First-principles data

Gd3AuO6 in P-1 by r2SCAN -> site magnetic moment (max.) 6.86 Bohr magnetons, saturation magnetization 0.00 T, E(lowest non-FM order) − E(FM) -4 meV per magnetic atom